DFT results

Compound & Symmetry & Theory & Result \\
\hline
tetragonal LaYRh4Si4 & P4/mmm & r2SCAN & product of resistivity and electron mean free path along the least favourable axis 19.2 ×10⁻¹⁶ Ω m² \\
tetragonal Hf2Pt3Ag & P4mm & r2SCAN & product of resistivity and electron mean free path along the least favourable axis 24.6 ×10⁻¹⁶ Ω m² \\
tetragonal Mn3Ga & P4mm & r2SCAN & product of resistivity and electron mean free path along the least favourable axis 20.8 ×10⁻¹⁶ Ω m² \\
tetragonal Ni5Pt2GaSi2 & P4/mbm & r2SCAN & product of resistivity and electron mean free path along the least favourable axis 37.5 ×10⁻¹⁶ Ω m² \\
tetragonal Y2Pd3ZnGa4 & P-4m2 & r2SCAN & product of resistivity and electron mean free path along the least favourable axis 26.0 ×10⁻¹⁶ Ω m² \\
tetragonal Ag4Zn4Al & I4/mmm & r2SCAN & product of resistivity and electron mean free path along the least favourable axis 13.2 ×10⁻¹⁶ Ω m² \\
monoclinic ZrNb4 & C2/m & r2SCAN & product of resistivity and electron mean free path along the least favourable axis 6.82 ×10⁻¹⁶ Ω m² \\
monoclinic Co4Rh3Ir2 & C2/m & r2SCAN & product of resistivity and electron mean free path along the least favourable axis 20.3 ×10⁻¹⁶ Ω m² \\
monoclinic NbPd8Zn2 & C2/m & r2SCAN & product of resistivity and electron mean free path along the least favourable axis 20.6 ×10⁻¹⁶ Ω m² \\
rhombohedral Ca2LaCu2Ge2 & R-3m & r²SCAN+rVV10 & product of resistivity and electron mean free path along the least favourable axis 28.5 ×10⁻¹⁶ Ω m² \\
tetragonal Ni12AgSb3 & P4/mmm & r2SCAN & product of resistivity and electron mean free path along the least favourable axis 50.7 ×10⁻¹⁶ Ω m²; spin polarisation of the current 36 % \\
AgAuSn2Te4 & P2/m & r²SCAN+rVV10 & product of resistivity and electron mean free path along the least favourable axis 20.8 ×10⁻¹⁶ Ω m² \\
trigonal Hf2MnZn6 & P-3m1 & r2SCAN & product of resistivity and electron mean free path along the least favourable axis 25.4 ×10⁻¹⁶ Ω m² \\
rhombohedral BaF & R-3m & r2SCAN & product of resistivity and electron mean free path along the least favourable axis 43.9 ×10⁻¹⁶ Ω m² \\
tetragonal La2RhAu3Sn4 & P-4m2 & r2SCAN & product of resistivity and electron mean free path along the least favourable axis 23.8 ×10⁻¹⁶ Ω m² \\
Sr2NiPd4Ge3 & P-4m2 & r2SCAN & product of resistivity and electron mean free path along the least favourable axis 42.3 ×10⁻¹⁶ Ω m² \\
Sr3Ca4Sn3N2 & Cmmm & r2SCAN & product of resistivity and electron mean free path along the least favourable axis 687 ×10⁻¹⁶ Ω m² \\
orthorhombic MgRuSn2 & Cmcm & r2SCAN & product of resistivity and electron mean free path along the least favourable axis 38.7 ×10⁻¹⁶ Ω m² \\
CaSc2AlO & P4/mmm & r2SCAN & product of resistivity and electron mean free path along the least favourable axis 27.3 ×10⁻¹⁶ Ω m² \\
Sc6As2SeS3 & C2/m & r2SCAN & product of resistivity and electron mean free path along the least favourable axis 20.5 ×10⁻¹⁶ Ω m² \\
tetragonal YScIr2 & P4/mmm & r2SCAN & product of resistivity and electron mean free path along the least favourable axis 21.9 ×10⁻¹⁶ Ω m² \\
tetragonal SrLaIr4Ge4 & P4/mmm & r2SCAN & product of resistivity and electron mean free path along the least favourable axis 27.8 ×10⁻¹⁶ Ω m² \\
Fe2SbS3 & Pm & r2SCAN & product of resistivity and electron mean free path along the least favourable axis 115 ×10⁻¹⁶ Ω m² \\
rhombohedral Ba2CaGa2 & R-3m & r2SCAN & product of resistivity and electron mean free path along the least favourable axis 50.5 ×10⁻¹⁶ Ω m² \\